First-principles data

ordered Sn0.5Ge0.5Se in Pmc2_1 was studied in rMS-RPBEl (remark: doubtful: it includes the strain energy of another functional's geometry), where its energy per atom referenced to the P21/c atomic arrangement equals 1.730 meV atom⁻¹. Within SevenNet-0 (machine-learned potential), TiTaO4 in P2/c is found to have an energy per atom referenced to the P21/c atomic arrangement of -6.060 meV atom⁻¹. WAlO4 in Pmmm was studied in optPBE-vdW (remark: doubtful: it includes the strain energy of another functional's geometry), where its energy per atom referenced to the P21/c atomic arrangement equals 96.51 meV atom⁻¹.